DFT (r2SCAN) gives a neutral nitrogen monovacancy in ordered Ta0.5Nb0.5N [P-3m1] (36-atom simulation cell) an average nearest-neighbor outward relaxation at the defect site of 0.042 Å and a maximum host-atom displacement of 0.049 Å.
DFT-PBEsol predicts that a neutral nitrogen monovacancy (next to 3 Hf and 3 Nb) in Hf1 N4 Nb2 V1 [P3m1] (32-site supercell, all Δμ = 0 relative to the elemental phases) has an energy of formation of 3.47 eV.
r2SCAN+D3(BJ) predicts that a 2D form of Ga1 In1 S1 Te1 [P-3m1] (1-layer slab) (remark: doubtful) has a valence band maximum below the vacuum level of 5.23 eV.
DFT-PBEsol predicts that Ga4 S1 Se1 Te4 [Cm] has an electron effective mass m* of 0.28 m_e.
N12 predicts that a neutral Zn-on-Au antisite in Au2Cu3Zn3 [Pmmm] (32-atom cell, from the pure elements) (remark: doubtful: it includes the strain energy of another functional's geometry) has an energy of formation of 0.31 eV.
DFT-PBEsol gives a neutral zinc monovacancy (site 1 of 2) in Au1 Ca5 Zn4 [P4/mmm] (40-atom simulation cell) a N(E) within ~0.4 eV of EF of 0.683 states/eV per atom.
DFT-PBEsol predicts that a (10-11) slab of A-type La2O3 (8.9 Å slab) has a theoretical band gap of 1.39 eV. Measurements on bulk La2O3 (P-3m1) find a band gap of 6.0 eV (indirect, approximate).
hybrid DFT (HSE06) predicts that a neutral zirconium monovacancy (next to 12 Co and 4 Zr) in Co8 Ni1 Zr3 [Cm] (36-atom simulation cell) has a N(E) within ~0.4 eV of EF of 0.417 states/eV per atom, a spin polarization P close to the Fermi level of 2.58 %, a net spin magnetization integrated over the cell of 38.11 μB and a largest local magnetic moment (spin contribution) of 2.075 μB.
hybrid DFT (HSE06) predicts that a (11-20) slab of Ba1 Ga1 In1 Pd1 [R3m] (8.9 Å slab) (remark: doubtful) has a N(E) within ~0.2 eV of EF of 0.427 states/eV per atom.
r2SCAN+D3(BJ) predicts that a substitutional vanadium impurity at the molybdenum site (next to 3 S and 3 Se) in Mo2 S3 Se3 W1 [P3m1] (on 1 of 8 sublattice sites) has an energy of substitution of -0.04 eV.
HISS predicts that a neutral zirconium monovacancy in a sheet of Br2 S2 Zr1 (30-atom simulation cell) has a valence band maximum below the vacuum level of 6.82 eV.
DFT (LDA) gives Al2 W5 [R-3m] a N(E) within ~0.4 eV of EF of 0.732 states/eV per atom.